First-principles data

DFT (r2SCAN) predicts that CoNiCu3 in Imm2 (+1.8% shear strain between [001] and [010]) has a mean distance to the nearest neighbour of 2.458 Å, a shortest distance from Cu to its first shell of neighbours of 2.466 Å and a longest distance from Cu to its first shell of neighbours of 2.559 Å.
vdW-DF-cx gives CrIr3Ru2 in Amm2 (-0.5% uniaxial strain along [010]) a density of states within about 0.2 eV of the Fermi level of 0.766 states/eV per atom.